When Hf3TiAs4 [P3m1] is calculated with r2SCAN meta-GGA, the elastic constant C11 is 194 GPa, the elastic constant C12 is 88.5 GPa, the elastic constant C13 is 99.3 GPa, the elastic constant C33 is 222 GPa, the elastic constant C44 is 121 GPa and the elastic constant C14 is 3.0 GPa. We ran r2SCAN meta-GGA on BaPdPtGa [R3m] and found that its barium electric field gradient (V_zz) is -16.7 ×10²¹ V/m², its asymmetry parameter η of the Ba EFG tensor is 0.00, its modulus of the barium nuclear quadrupole coupling e²Qq/h is 95.3 MHz, its highest NQR transition frequency for Ba is 47.6 MHz, its palladium electric field gradient (V_zz) is 8.66 ×10²¹ V/m² and its asymmetry parameter η of the Pd EFG tensor is 0.00. When Cr2GeS4 [Fd-3m] is calculated with r2SCAN meta-GGA, the imaginary part of the dielectric constant due to interband transitions at 0.5 eV is 8.1, the imaginary part of the dielectric constant due to interband transitions at 0.75 eV is 4.8, the imaginary part of the dielectric constant due to interband transitions at 1 eV is 12, the imaginary part of the dielectric constant due to interband transitions at 1.25 eV is 12, the imaginary part of the dielectric constant due to interband transitions at 1.5 eV is 6.8 and the imaginary part of the dielectric constant due to interband transitions at 2 eV is 5.8. When Fr2RuBr6 [Fm-3m] is calculated with r2SCAN+rVV10, the μ_Ru is 1.42 μ_B and the μ_Br is 0.04 μ_B. When ScMg2Pt9 [P4/mmm] is calculated with r2SCAN meta-GGA, the g(E_F) is 0.81 per eV per atom. We ran HSE06 hybrid DFT on Na6HF5 [C2/m] and found that its calculated E_gap is 6.81 eV. When NiPd6Ga2 [Fmmm] is calculated with r2SCAN meta-GGA, the nickel electric field gradient (V_zz) is -6.42 ×10²¹ V/m², the asymmetry parameter η of the Ni EFG tensor is 0.74, the modulus of the nickel nuclear quadrupole coupling e²Qq/h is 25.1 MHz, the highest NQR transition frequency for Ni is 13.7 MHz, the gallium electric field gradient (V_zz) is -1.96 ×10²¹ V/m² and the asymmetry parameter η of the Ga EFG tensor is 0.86. We ran r2SCAN+U on Sr2GdCu2RuO8 [P4/mmm] and found that its per-atom electron population of the occupied Ru(4d) states is 5.6, its occupied Ru 4d band centre relative to the VBM is -4.82 eV, its per-atom electron population of the occupied O(2p) states is 5.1 and its occupied O 2p band centre relative to the VBM is -3.00 eV. We ran r2SCAN meta-GGA on α-TiAu and found that its Ti–Au nearest-neighbor distance is 2.72 angstrom. When C9H10BF4NO2 [P-1] is calculated with r2SCAN+rVV10, the volume is 9.3 Å³/atom. We ran r2SCAN meta-GGA on PtIrO4 [P2/m] and found that its Pt 5d projected DOS at the Fermi level (states/eV per Pt atom) is 0.22, its Ir 5d projected DOS at the Fermi level (states/eV per Ir atom) is 0.62 and its O 2p projected DOS at the Fermi level (states/eV per O atom) is 0.15. We ran r2SCAN meta-GGA on Fe4NiPd2Pt2 [C2/m] and found that its net spin moment is 1.64 μB/atom.